[SevenNet-0 (machine-learned potential)] GeTiO4 (space group Cc), +2% biaxial strain in the (100) plane (remark: without LO-TO splitting): maximum zone-center phonon frequency (no LO-TO splitting) = 982 1/cm
[GGA-PBEsol] In3AlN3As (space group Cm, #8), fixed In3AlN3P cell (remark: without LO-TO splitting): maximum zone-center phonon frequency (no LO-TO splitting) = 656 1/cm